Q: What does DFT (PBEsol) give for Sb_i^× in In3La10Sb3 (P-62m) (32-atom simulation cell)?
A: The density of states within about 0.4 eV of the Fermi level is 1.115 states/eV per atom.

Task: estimate the HSE06 hybrid DFT result for Mn substituting for Ir (next to 12 Ir) in Ir7Ni (Fm-3m) (1 in 28).
Answer: density of states within about 0.4 eV of the Fermi level 0.548 states/eV per atom, spin polarisation near the Fermi level -18.59 %, net spin moment of the cell 14.97 μB and largest spin moment on one atom 4.075 μB

Q: What does WC give for Bi_Sb in La5Sb3 (P63/mcm) (1/12 substitution)?
A: The density of states within about 0.4 eV of the Fermi level is 1.026 states/eV per atom.

Q: What does optB86b-vdW give for ZnAlMn2 (P4/mmm)?
A: The density of states within about 0.4 eV of the Fermi level is 0.669 states/eV per atom, the spin polarisation near the Fermi level is -35.26 % and the largest spin moment on one atom is 2.659 μB.

Task: estimate the MS-PBEl result for Ga_W in WHfSi (Pnma) (1/8 substitution).
Answer: density of states within about 0.4 eV of the Fermi level 0.402 states/eV per atom

Task: estimate the HSE12s result for Co_i^× in CoMg (Fd-3m) (24-atom simulation cell).
Answer: density of states within about 0.4 eV of the Fermi level 0.351 states/eV per atom, spin polarisation near the Fermi level -26.08 %, net spin moment of the cell 27.15 μB and largest spin moment on one atom 2.395 μB

Q: What does DFT (PBEsol) give for Zr4As3N (Pm-3m)?
A: The density of states within about 0.4 eV of the Fermi level is 0.480 states/eV per atom, the shear modulus (Hill average) is 71.90 GPa, the Young's modulus (Hill average) is 184.9 GPa, the highest zone-centre vibration of the computed cell is 295.1 cm⁻¹, the Poisson's ratio (Hill average) is 0.286 and the longitudinal speed of sound in a polycrystal is 5.867 km/s.

Q: What does DFT (PBEsol) give for Si_i^× in NpSi2 (C2/c) (24-atom simulation cell)?
A: The density of states within about 0.4 eV of the Fermi level is 1.731 states/eV per atom, the spin polarisation near the Fermi level is 3.28 %, the net spin moment of the cell is 0.652 μB and the largest spin moment on one atom is 3.336 μB.